Ni2Pt3CoSi6 (P4mm), point defect Li_Ni (site 1 of 2), 1 in 8 / PET-OMat-S (machine-learned potential) / substitution energy: 1.14 eV
VIn2ZnO6 (P1), point defect Se_O (site 3 of 6), 1 in 18 / r²SCAN / substitution energy: 3.45 eV
Al5Cu2NiIr2 (Amm2), point defect Si_Al (next to 6 Al, 6 Cu and 2 Ni), 1 in 20 / PET-MAD-S 1.6 (machine-learned potential) / substitution energy: 0.92 eV
ordered Ta0.5Nb2.5Ir (P-4m2), point defect Hf_Nb (site 2 of 2), 1 in 20 / r²SCAN / substitution energy: -0.16 eV
Nb2SrBa3O9 (P-3m1), point defect Sn_Nb, 1 in 4 / PBEsol / substitution energy: 6.16 eV
PtTe (R-3m), I substituting for Te, 1 in 26 / rVV10 / substitution energy: 0.05 eV
AlGa5As4Sb2 (P3m1), point defect Si_Sb (next to 4 Ga), 1 in 8 / rev-vdW-DF2 (remark: doubtful: it includes the strain energy of another functional's geometry) / substitution energy: 0.23 eV
palladium triphosphide (PdP3) (Im-3), point defect As_P, 1 in 24 / PBEsol / substitution energy: 0.33 eV
IrPTe (Pca2_1), point defect S_P, 1 in 8 / HSE06 (remark: doubtful: it includes the strain energy of another functional's geometry) / substitution energy: 1.47 eV
YPd6Ga4 (P-6m2), Zn substituting for Ga (9-fold site), 1 in 12 / r²SCAN+SOC (remark: doubtful: it includes the strain energy of another functional's geometry) / substitution energy: 0.59 eV
CuAu6V (Pmmm), point defect Ag_Cu, 1 in 4 / PBEsol / substitution energy: -0.15 eV
L12 TiPt3 (Pm-3m), Mo substituting for Pt, 1 in 24 / rev-vdW-DF2 (remark: doubtful) / substitution energy: 0.74 eV
discandium carbide (Sc2C) (P-3m1), point defect La_Sc, 1 in 18 / PET-OMat-S (machine-learned potential) / substitution energy: 1.02 eV
VCa3N3 (Cmcm), point defect Pb_V, 1 in 4 / r²SCAN+rVV10 / substitution energy: 4.68 eV
Mo3Ti5N4 (Pmm2), point defect Bi_Mo (site 1 of 3), 1 in 6 / PBEsol / substitution energy: 3.64 eV
AgPt6W (P4/mmm), point defect Li_Ag, 1 in 4 / PBEsol / substitution energy: -1.43 eV